Simulation summary

compound & space group & case & functional & result \\
\hline
LiRhSeS & R3m & - & DFT-r2SCAN & crystal density 5.33 g/cm^3; energy above the lowest-energy combination of other phases 52 meV per atom; E_coh 3.99 eV per atom \\
rhombohedral ZnHfO₃ & R3c, rhombohedral & (011̄5) facet & DFT-r2SCAN & E_surf 1.59 J/m2 \\